HISS predicts that the C interstitial at SiO2/4H-SiC interfaces on the two polar faces (2.1 Å into the amorphous SiO2 from interface 1, the Si face, (0001), of 4H-SiC against SiO2, bonded to 1 O at charge +2, bonded to 1 H + 1 O + 1 Si at charge -1) (remark: one site in one model; its rebonding leaves an atom further out short of a bond; the defect moves or rebonds away from this site; its depth differs with its charge; the same calculation in HSE06 missed its lab check) has a Fermi level above the 4H-SiC VBM at which charge states +2 and 0 have equal formation energy of 1.25 eV.

rev-vdW-DF2 predicts that an ordered monolayer of the sulfonic acid C6H6O3S (R-SO3H → RSO3* + ½ H2, R = phenyl) on clean Mo(110) (4.09 molecules/nm², 2 per cell) has an average number of bonds to the surface of 3 per molecule and a mean d(O_mol–Mo_surf) of 2.25 Å.

r2SCAN on HSE06 geometries gives a pair made of a substitutional Be dopant and the vacancy in diamond (carbon) (charge +1, spin 1/2, about Cs symmetry, nucleus: C with 3 C at 1.50 to 1.51 Å, 4.1 Å from the atom with the most spin) (remark: may not be the lowest state of this charge) a ∫(ρ↑ − ρ↓) dV over the atom's Voronoi cell of 0.266 electrons.

optB86b-vdW predicts that MoS2, 5 layers, stacking sequence AbA/BcB/CaC/AcA/CaC (site order: bottom to top, uppercase = anion) (remark: not checked against measurements; this method probably binds layers somewhat too strongly) has an interlayer binding energy per van der Waals gap of 25.29 meV/Å^2.

r2SCAN+rVV10 predicts that wurtzite Al0.86B0.14N(0001) sandwiched between short-circuited W-terminated WN(0001) electrodes (8 cation planes thick, ordered alloy with zigzag chains of the rarer cation, NiAs-type WN strained to fit the film, single domain, at the interface that the polarization points away from) (remark: not checked against measurements; the electrode is strained by up to 5.5%; an interface reacted) has a density of atomic contacts across the interface between film-side N and electrode-side W of 23.3 per nm², a min. contact length (film N to electrode W) of 2.18 Å, an average contact length d_avg from nitrogen in the film to tungsten in the electrode of 2.35 Å, a density of atomic contacts across the interface between film-side Al and electrode-side W of 26.9 per nm², a min. contact length (film Al to electrode W) of 2.71 Å and an average contact length d_avg from aluminum in the film to tungsten in the electrode of 3.02 Å.

r2SCAN ΔSCF gives a Zn atom (with a share of the trapped electrons; neighbours O at 1.97, 2.02 and 2.02 Å; nearest metal Zn at 2.32 Å; 2.17 Å from the defect) at an O vacancy holding one H (charge -1; as H on metal; the missing O was bonded to 5 Zn; nearest metals Zn at 2.0 Å, Zn at 2.0 Å, Zn at 2.2 Å, Zn at 2.4 Å and Zn at 2.5 Å) in a-GaZnO (Ga:Zn = 1:5) (remark: not checked against measurements; a learned potential made the glass; it may ionize in a larger cell; metals trap two of the electrons, and in HSE06 such forms are almost never as stable as charge +1; without the cell's charged background, about 0.2 eV higher per unit of positive charge) a ΔBE(Zn 2p) relative to the Zn mean in the defect-free film of -0.61 eV.

r2SCAN gives an O vacancy–F complex in the interface region of Al2O3 on 4H-SiC(0001) (0.8 Å into the amorphous Al2O3 from interface 1, the Si face (0001) of 4H-SiC against Al2O3) (remark: one site in one model; the glass itself may hold the carrier; includes a wider rearrangement of the stack; the same calculation in HSE06 missed its lab check) a Fermi level above the 4H-SiC VBM at which charge states +1 and -1 have equal formation energy of 2.59 eV.

HSE06 on r2SCAN geometries predicts that an O atom (bonded to 2 In and 1 Zn; to 2 In and 2 Zn without the defect; 2.83 Å from the defect) at an O vacancy holding one H (charge +1; as H on metal; the missing O was bonded to 3 In and 1 Zn; nearest metals Zn at 1.8 Å, In at 2.2 Å, In at 2.3 Å, In at 2.8 Å and In at 2.9 Å) in a-InZnO (In:Zn = 1:1) (remark: such values missed their lab check; a learned potential made the glass) has an oxygen-17 quadrupolar coupling C_Q of -5.13 MHz.

TASK gives O vacancy near the amorphous ZrO2/amorphous SiO2 interface (0.6 Å from interface 2 in a-ZrO2, coordinated by 1 Si and 2 Zr) (remark: one site in one model; the glass itself may hold the carrier; includes a wider rearrangement of the stack; not converged with the cell's size; the same calculation in HSE06 missed its lab check) a (0/-1) charge transition level above the a-ZrO2 VBM of 4.37 eV and a (-1/-2) charge transition level above the a-ZrO2 VBM of 4.20 eV.

rev-vdW-DF2 predicts that an ordered monolayer of the carboxylic acid C13H10O2 (R-COOH → RCOO* + ½ H2, R = biphenyl-4-yl) on clean Co(0001) (4.76 molecules/nm², 2 per cell) has an average number of bonds to the surface of 2 per molecule and a mean d(O_mol–Co_surf) of 1.96 Å.

RPA on r2SCAN's orbitals gives Ti interstitial in a-LaAlO3 (+4 charge state, average over supercells) (remark: not checked against measurements; a learned potential made the glass; a lower path may be missing; from 1 of 2 cells) a Δ(migration barrier) vs r2SCAN, 10 Å from the lowest-energy site of 0.18 eV.

r2SCAN gives an O vacancy with 2 H atoms added near the interface between Al2O3 and GaN(0001) (0.8 Å inside the a-Al2O3 layer, measured from interface 1 with the Ga-face (0001) of GaN) (remark: one site in one model; a lower structure may be missing; the passivant doesn't stay bonded at the defect; a nearby site is lower; a lower state of another sort isn't counted; not checked against measurements) an energy released on binding 2 free H atoms, E_F = E_VBM of GaN of 5.42 eV.

PBEsol gives Cl at the Si position in platinum monosilicide (#62) (remark: not checked against measurements; the crystal distorts easily, so it may depend on the cell) a relative formation energy of Cl (most stable site = 0) under extreme Si-rich conditions, at which a native defect forms at no energy cost of 0.66 eV.

PBEsol predicts that the band of the rock of CH3 bonded to Si (mixed with the antisymmetric Si-C stretch of CH3 bonded to Si; the 3rd highest in wavenumber of 3 such; one mode per cell) at the reacting site after the step O-H* + HfCl4 → O-HfCl3* + HCl on α-cristobalite SiO2(101) with 2.4 OSiMe3 and 2.4 OH per nm² (1.6 nm² cell) (remark: not checked against measurements; one of several forms of this termination; the product may have lower forms) has an IR intensity per cell with the field normal to the surface of 0.0 km/mol.

r2SCAN+rVV10 gives antipolar orthorhombic (Pbca) ZrO2 with Ti on 12.5% of the cation sites (clamped to the polar phase's (001) plane at -2% biaxial strain, in its own lowest orientation, one quasi-random Zr28Ti4O64 cell) (remark: not checked against measurements) a smallest pseudocubic lattice constant of 4.916 Å, a median of the three pseudocubic lattice parameters of 5.155 Å and a longest pseudocubic lattice parameter of 5.221 Å.

B3LYP-D4/C-PCM predicts that Al-P bond breaking by HBr(aq) in AlP modeled as an AlCl2(H2O)-PH2 cluster (3 additional explicit water molecules, 1 M preassociated etchant, incoming ligand binds to the metal first) (remark: this method missed its lab check; the metal has fewer neighbors than in many solids, so may react far more easily than its film; the metal may hold too few waters; ωB97M-V's barriers on metals are below measured ones) has a free energy difference at 25 °C between the two points that fix the ωB97M-V barrier (upper minus lower) of 41.6 kJ mol⁻¹.